Computed values

Calculations on cubic RhSi₂ (space group Fm3̄m) with SG4 yield a density of states within about 0.4 eV of the Fermi level of 0.325 states/eV per atom.
Calculations on cubic AlNbO₄ (space group F4̄3m) with SevenNet-0+D3(BJ) (machine-learned potential) yield a shear modulus (Hill average) of 17.03 GPa, a Young's modulus (Hill average) of 48.04 GPa, an elastic constant C11 of 103.6 GPa, an elastic constant C12 of 82.05 GPa, an elastic constant C44 of 23.13 GPa and a Poisson's ratio (Hill average) of 0.410.
With HSE, we obtain for orthorhombic K₂OsO₂Br₂Cl₂ (space group Fmmm) a density of 3.658 g/cm³, a mean distance to the nearest neighbour of 2.425 Å, a lattice constant a of 8.996 Å, a lattice constant b of 10.10 Å, a lattice constant c of 10.62 Å and a mean distance from Cl to its nearest neighbour of 2.396 Å.
With rev-vdW-DF2, we obtain for monoclinic In₂AlGaSbAs₃ (space group Cm) a volume of 27.6 Å³/atom.
With HSE, we obtain for tetragonal MgIn₂Se₄ (space group I4̄2m) (biaxially strained by +1.6% in the (110) plane, cell otherwise fixed) a calculated band gap of 1.91 eV.
With DFT-LDA, we obtain for tetragonal SnGeTe₄ (space group P4̄2c) a volume of 32.5 Å³/atom.
Calculations on tetragonal Cd₄Cu (space group I4/mmm) with HSE (remark: without LO-TO splitting) yield a highest zone-center phonon of 137 cm-1.
Calculations on monoclinic Sr₆Ag₃AlSn₂ (space group C2) (+2% [001] uniaxial strain, lateral dimensions fixed) with SevenNet-0 (machine-learned potential) yield an energy relative to the unstrained cell of 1.967 meV/atom and a uniaxial stress, positive in tension of 0.906 GPa.
Calculations on rhombohedral CdAt₂ (space group R3̄m) (P = 1 GPa) with PET-MAD-S 1.6+D3(BJ) (machine-learned potential) yield a lowest optical phonon at the zone centre (negative if imaginary) of 43.51 cm⁻¹.
Calculations on monoclinic Zn (space group C2/m) with GGA-PBEsol yield an electron-phonon coupling constant λ of 0.431 and an electrons' mean free path at 300 K of 16.88 nm. When Zn (hcp, P63/mmc) is measured, the electron–phonon coupling constant is 0.38.
Calculations on monoclinic Cd₃SbBrCl₂ (space group Pm) with HSE yield a calculated band gap of 1.23 eV.
Calculations on rhombohedral BeZn₃S₄ (space group R3m) (+2.4% axial strain in the [11̄00] direction) with HSE yield a calculated smallest direct gap of 3.720 eV.